HfSb2 (Pnnm)
functional: DFT-r2SCAN
magnetic moment: 0.0 μB/atom

La2Rh4Sb3 (Cmce)
functional: DFT-r2SCAN
shear modulus: 44 GPa
Young's modulus: 117 GPa

A15 Mo3Ge (Pm-3n, cubic), (221)-oriented surface
functional: DFT-r2SCAN
surface energy: 2.8 J/m2

B2 O6 Sr3 (R-3c, rhombohedral)
functional: a search for surface states (r2SCAN)
calculated reach of filled surface states into the gap: 0.28 eV

K2 O9 Ti4 (C2/m, monoclinic)
functional: DFT-r2SCAN
formation energy: -3.1 eV/atom

thortveitite-type Zn2V2O7
functional: DFT-PBEsol
formation energy: -2.1 eV/atom

La1 Pb1 Zn1 (P63/mmc, hexagonal), (10-13)-oriented surface
functional: DFT-r2SCAN
surface energy: 0.9 J/m2

Ge2 K2 O6 Zn1 (C2221, orthorhombic), (010)-oriented surface
functional: DFT-r2SCAN
surface energy: 0.8 J/m2